| Crystal | Symmetry | Functional | Formation energy per atom [eV/atom] |
|---|---|---|---|
| VNbAs2Cl2 | #10 | SevenNet-l3i5 (machine-learned potential) | -0.64 |
| Mo4S3Se3Te2 | #6 | PBE+D3(BJ) | -0.68 |